Computed values

r2SCAN+rVV10 run on tetragonal Al2TeS2 (I4_1md) finished: specific heat cv at 298 K = 0.437 J g⁻¹ K⁻¹
r2SCAN+rVV10 run on orthorhombic BaSrMgP2 (Cmc2_1) finished: specific heat cv at 298 K = 0.374 J g⁻¹ K⁻¹
DFT (r2SCAN) run on orthorhombic La3ScS6 (Pnnm) finished: specific heat cv at 298 K = 0.354 J g⁻¹ K⁻¹
r2SCAN+U run on monoclinic CsMnF4·2H2O (C2/c) finished: specific heat cv at 298 K = 0.649 J g⁻¹ K⁻¹
DFT (r2SCAN) run on rhombohedral SrBi2Al2O7 (R32) finished: specific heat cv at 298 K = 0.334 J g⁻¹ K⁻¹
DFT (r2SCAN) run on orthorhombic magnesium silicon diphosphide (MgSiP2) (Pna2_1) finished: specific heat cv at 298 K = 0.724 J g⁻¹ K⁻¹
DFT (r2SCAN) run on triclinic CuSbO3F (P-1) finished: specific heat cv at 298 K = 0.456 J g⁻¹ K⁻¹
r2SCAN+rVV10 run on LuBiCl6 (C2) finished: specific heat cv at 298 K = 0.317 J g⁻¹ K⁻¹
r2SCAN+U run on monoclinic VSiO3 (C2/c) finished: specific heat cv at 298 K = 0.644 J g⁻¹ K⁻¹
DFT (r2SCAN) run on Mg2GeO4 (Imma) finished: specific heat cv at 298 K = 0.667 J g⁻¹ K⁻¹
DFT (r2SCAN) run on orthorhombic BaTiOF4 (Pbcm) finished: specific heat cv at 298 K = 0.523 J g⁻¹ K⁻¹
r2SCAN+rVV10 run on Sr2ZnAs2 (Cmc21) finished: specific heat cv at 298 K = 0.308 J g⁻¹ K⁻¹